DFT results

## RuAl₂ (I4/mmm), under 8 GPa pressure
DFT-PBEsol results
remark: without LO-TO splitting
highest phonon wavenumber at q = 0 (without LO–TO splitting): 479 1/cm

## tantalum diselenide, 2D sheet, uniaxially strained in-plane by +2%, normal to a shortest lattice vector
DFT-PBEsol results
remark: without LO-TO splitting
highest phonon wavenumber at q = 0 (without LO–TO splitting): 256 1/cm

## ordered In₀.₅Sc₀.₂₅Al₀.₂₅N (I4̄2m)
PET-MAD-S 1.6 (machine-learned potential) results
remark: without LO-TO splitting
highest phonon wavenumber at q = 0 (without LO–TO splitting): 663 1/cm

## ordered Sn₀.₂₅Ge₀.₂₅Si₀.₅O₂ (Pmmm)
rigid-ion Morse (force field) results
remark: without LO-TO splitting
highest phonon wavenumber at q = 0 (without LO–TO splitting): 1007 1/cm